Calculated properties

Task: estimate the r²SCAN+rVV10 result for CaGeP2S6 in P2_1.
Answer: lowest optical phonon frequency at Γ 57 cm^-1, maximum zone-center phonon frequency with LO-TO splitting 643 cm^-1 and minimum principal static dielectric constant ε_s,min 12.72

Task: estimate the r²SCAN+rVV10 result for cadmium dichloride (CdCl2) in R-3m.
Answer: lowest optical phonon frequency at Γ 136 cm^-1, maximum zone-center phonon frequency with LO-TO splitting 238 cm^-1 and minimum principal static dielectric constant ε_s,min 3.86

Task: estimate the r²SCAN+rVV10 result for K3LiI4 in R3m.
Answer: lowest optical phonon frequency at Γ 26 cm^-1, maximum zone-center phonon frequency with LO-TO splitting 302 cm^-1 and mean polar phonon frequency 86 cm^-1

Q: What does r²SCAN+D4 give for titanium(IV) oxide (TiO2) in Pmmn?
A: The lowest optical phonon frequency at Γ is 102 cm^-1, the maximum zone-center phonon frequency with LO-TO splitting is 923 cm^-1 and the minimum principal static dielectric constant ε_s,min is 6.13.